Simulation summary

A neutral Sn-on-Cu antisite defect (SnCu) (site 1 of 4) in PdAgCu4Sn2 (space group #6) (32-atom supercell, referenced to the pure elements) was studied in PET-OMat-S (machine-learned potential), where its formation energy equals 0.62 eV.

A neutral Nb-on-Pd antisite defect (NbPd) (site 2 of 4) in Hf2NbPd9 (space group #123) (24-atom supercell, referenced to the pure elements) was studied in PBEsol, where its formation energy equals 1.94 eV.

Within r2SCAN, a neutral Bi vacancy in RbInBiH (space group R3m) (32-atom cell, from the pure elements) is found to have a formation energy of 2.05 eV.

Within MACE-MPA-0+D3(BJ) (machine-learned potential), the neutral Sr vacancy (VSr) in Dion–Jacobson phase CsSr2Nb3O10 (32-atom supercell, referenced to the pure elements) is found to have a formation energy of 8.29 eV.

A neutral As-on-P antisite defect (AsP) (site 2 of 2) in GaAl6P4As3 (space group #44) (28-atom supercell, referenced to the pure elements) was studied in revTPSS (remark: doubtful: it includes the strain energy of another functional's geometry), where its formation energy equals 0.29 eV.

Within PBEsol, a neutral In vacancy in Ag9In2Ga (space group P4/mmm) (24-atom cell, from the pure elements) is found to have a formation energy of 1.04 eV.

Within r2SCAN-L, a neutral Pd-on-Au antisite defect (PdAu) in PtPd3Au2 (space group #123) (24-atom supercell, referenced to the pure elements) (remark: doubtful: it includes the strain energy of another functional's geometry) is found to have a formation energy of 0.03 eV.

Within PET-OMat-S (machine-learned potential), a neutral W-on-Si antisite defect (WSi) (site 1 of 2) in WTi2Si2C5 (space group #160) (40-atom supercell, referenced to the pure elements) is found to have a formation energy of 1.29 eV.

The neutral F vacancy (VF) in K4H3F (space group #139) (32-atom supercell, referenced to the pure elements) was studied in r2SCAN, where its formation energy equals 6.47 eV.

A neutral Zr vacancy (site 3 of 3) in HfZr3Sb2As2 (space group P3m1) (32-atom cell, from the pure elements) was studied in PBEsol, where its formation energy equals 3.05 eV.

The neutral Cl vacancy (VCl) (site 2 of 2) in KYIn2Cl6 (space group #146) (30-atom supercell, referenced to the pure elements) was studied in r2SCAN, where its formation energy equals 3.88 eV.

The neutral Se vacancy (VSe) (site 8 of 8) in SnGe7Se8 (space group #6) (32-atom supercell, referenced to the pure elements) was studied in r2SCAN+rVV10, where its formation energy equals 2.54 eV.